Simulation summary

## Ag3AuSb4Te4 (space group P-1, triclinic), P-1 ordering, 50% unlike pairs
HSE results
remark: doubtful: it includes the strain energy of another functional's geometry
energy of formation: 0.0 eV/atom